Calculated properties

1. wurtzite zinc telluride, (10-10) surface plane, 11.3 Å thick film: WC ionisation energy 5.27 eV [expt.: ZnTe (phase not stated): ionisation energy 5.76 eV (photothreshold)]
2. MgZn2O3 (P21), neutral Zn vacancy (site 2 of 2), 24-atom cell: DFT-PBE average outward displacement of the defect's nearest neighbors 0.180 Å, largest atomic shift in the host crystal 0.211 Å
3. PtTe (R-3m, no. 166), (10-11) surface plane, 6.8 Å thick film: DFT-PBEsol average distance from each atom to its closest neighbor 2.588 Å, slab thickness between the outermost nuclei 4.903 Å, minimum interatomic distance 2.549 Å
4. SnGe (R-3m), (11-20) surface, 8.5 Å film, hydrogen-capped: DFT (LDA) ionisation energy 4.59 eV